DFT results

[harmonic transition-state theory on RPBE//rev-vdW-DF2] decomposition of surface-bound C2H4 to 2 surface-bound CH2 fragments on the Mo(321) facet: 200 °C forward rate constant, log10(k/s⁻¹) = 6.0, 300 °C forward rate constant, log10(k/s⁻¹) = 7.4, 400 °C forward rate constant, log10(k/s⁻¹) = 8.4, log10(k_rev/s⁻¹) at 300 °C, per site at unit coverages = 4.0, log10 of the fraction of gas-phase collisions with the surface that lead to reaction at 300 °C = -2.6
[harmonic transition-state theory on optB88-vdW//rev-vdW-DF2] the reaction Rh(CH2CHCH2)(CO)2* + O* → Rh(CO)2* + CH2CH(CH2)O* on Rh(211) (remark: the same calculation in rev-vdW-DF2 missed its lab check on barriers; a lower path, on which other bonds change too, may exist): log10 of the forward rate constant in site⁻¹ s⁻¹ at 200 °C and unit coverages = -12.0, log10 of the forward rate constant in site⁻¹ s⁻¹ at 300 °C and unit coverages = -7.7, log10 of the forward rate constant in site⁻¹ s⁻¹ at 400 °C and unit coverages = -4.7, log10(k_rev/s⁻¹) at 300 °C, per site at unit coverages = 2.4
[harmonic transition-state theory on RPBE//rev-vdW-DF2] surface reaction AlH(CH3)2Br* + TiBr3* → Ti(CH3)Br3* + AlH(CH3)Br* on the Al-terminated γ-TiAl(110) surface (remark: a bond is so stretched that an adsorbate may be little more than its pieces; may include the slab's own magnetism; the path may rise further; the barrier may be far too high, as the path may not begin at the reactant's lowest pose; only an estimate, as no saddle converged): log10 of the forward rate constant in site⁻¹ s⁻¹ at 200 °C and unit coverages = 3.7, log10 of the forward rate constant in site⁻¹ s⁻¹ at 300 °C and unit coverages = 5.1, log10 of the forward rate constant in site⁻¹ s⁻¹ at 400 °C and unit coverages = 6.0
[harmonic transition-state theory on RPBE//rev-vdW-DF2] dissociation of adsorbed CH into adsorbed C and H atoms on the Ni/Si-terminated NiSi(111) surface: 200 °C forward rate constant, log10(k/s⁻¹) = -4.2, 300 °C forward rate constant, log10(k/s⁻¹) = -1.2, 400 °C forward rate constant, log10(k/s⁻¹) = 1.0
[harmonic transition-state theory on r²SCAN+rVV10//rev-vdW-DF2] the reaction NH3* + O* → NH2* + OH* on Al/Ir-terminated IrAl(110) (remark: the same calculation in rev-vdW-DF2 missed its lab check on barriers; the saddle has no imaginary mode on a rigid slab): log10 of the forward rate constant in site⁻¹ s⁻¹ at 200 °C and unit coverages = 2.5, log10 of the forward rate constant in site⁻¹ s⁻¹ at 300 °C and unit coverages = 4.1, log10 of the forward rate constant in site⁻¹ s⁻¹ at 400 °C and unit coverages = 5.3, log10(k_rev/s⁻¹) at 300 °C, per site at unit coverages = 6.3
[harmonic transition-state theory on r²SCAN+rVV10//rev-vdW-DF2] reaction CHC* + O* → C2* + OH* on the Ir(111) surface (remark: the same calculation in rev-vdW-DF2 missed its lab check on barriers): log10 of the forward rate constant in site⁻¹ s⁻¹ at 200 °C and unit coverages = -3.8, log10 of the forward rate constant in site⁻¹ s⁻¹ at 300 °C and unit coverages = -0.8, log10 of the forward rate constant in site⁻¹ s⁻¹ at 400 °C and unit coverages = 1.3, log10(k_rev/s⁻¹) at 300 °C, per site at unit coverages = 7.2
[harmonic transition-state theory on RPBE//rev-vdW-DF2] loss of one H atom from adsorbed CH2OH to the Ru(10-11) surface, leaving HCHO* and H*: 200 °C forward rate constant, log10(k/s⁻¹) = 8.1, 300 °C forward rate constant, log10(k/s⁻¹) = 9.0, 400 °C forward rate constant, log10(k/s⁻¹) = 9.6, log10(k_rev/s⁻¹) at 300 °C, per site at unit coverages = 2.0
[harmonic transition-state theory on rev-vdW-DF2] CH2CHCHC(ads) → CHCHCHC(ads) + H(ads) on Al3Sc(111) with mixed Al/Sc termination (remark: this method missed its lab check on barriers): 200 °C forward rate constant, log10(k/s⁻¹) = 5.0, 300 °C forward rate constant, log10(k/s⁻¹) = 6.4, 400 °C forward rate constant, log10(k/s⁻¹) = 7.4, log10(k_rev/s⁻¹) at 300 °C, per site at unit coverages = 2.7
[harmonic transition-state theory on rev-vdW-DF2] the reaction Ti(CH3NCH2)(N(CH3)2)Cl2* → Ti(N(CH3)2)Cl2* + CH3NCH2* on Al-terminated Al3Ti(110) (remark: this method missed its lab check on barriers): 200 °C forward rate constant, log10(k/s⁻¹) = 9.3, 300 °C forward rate constant, log10(k/s⁻¹) = 10.0, 400 °C forward rate constant, log10(k/s⁻¹) = 10.5, log10(k_rev/s⁻¹) at 300 °C, per site at unit coverages = 10.4
[harmonic transition-state theory on rev-vdW-DF2] surface reaction cyclo[C(CHC)CHCHCHCH]* → cyclo[C(CHC)CCHCHCH]* + H* over the Al-terminated (100) plane of RuAl (remark: this method missed its lab check on barriers; the program warned about an electronic state): 200 °C forward rate constant, log10(k/s⁻¹) = -2.3, 300 °C forward rate constant, log10(k/s⁻¹) = 0.2, 400 °C forward rate constant, log10(k/s⁻¹) = 2.0, log10(k_rev/s⁻¹) at 300 °C, per site at unit coverages = 3.2
[harmonic transition-state theory on optB88-vdW//rev-vdW-DF2] Ti(NH2)F3(ads) → Ti(NH)F3(ads) + H(ads) on TiN(100) with mixed N/Ti termination (remark: the same calculation in rev-vdW-DF2 missed its lab check on barriers): 200 °C forward rate constant, log10(k/s⁻¹) = -1.1, 300 °C forward rate constant, log10(k/s⁻¹) = 1.3, 400 °C forward rate constant, log10(k/s⁻¹) = 3.0, log10(k_rev/s⁻¹) at 300 °C, per site at unit coverages = 6.9
[harmonic transition-state theory on RPBE//rev-vdW-DF2] C–C bond cleavage (C2* → 2 C*) on the Si-terminated (10-12) surface of NbSi2 (remark: the saddle has no imaginary mode on a rigid slab): 200 °C forward rate constant, log10(k/s⁻¹) = -2.7, 300 °C forward rate constant, log10(k/s⁻¹) = 0.0, 400 °C forward rate constant, log10(k/s⁻¹) = 1.9, log10(k_rev/s⁻¹) at 300 °C, per site at unit coverages = 3.7